Calculated properties

Si: the Si(001) surface with 1 B, 2 Cl and 3 Si added, structure f34f25; r2SCAN; energy from the start: 0.00 eV
HfO2: monoclinic HfO2 with 1 Ag, 2 N and 1 H added, and 3 O removed, structure add70f; PBEsol; energy from the start: 0.29 eV